DFT results

Calculations on C7H4NiO2S7 (C2/c) (at 2 GPa) with r2SCAN meta-GGA yield a calculated minimum direct energy gap of 0.571 eV.
Calculations on CuCoAs (F-43m) with r2SCAN meta-GGA yield a V/N of 13.8 Å^3/atom.
With LAK, we obtain for Cu5In4Co (P3m1) a net magnetic moment μ of 0.17 μB per atom.
Calculations on Hg4CdSe4Te (Imm2) with r2SCAN meta-GGA yield a density of 7.344 g/cc, an average nearest-neighbour interatomic distance of 2.697 angstrom, an a-axis lattice constant of 4.446 angstrom, a cell parameter along the b axis of 4.446 angstrom, a lattice constant c of 31.08 angstrom and an avg. NN distance at the Cd site (4 neighbors) of 2.743 angstrom.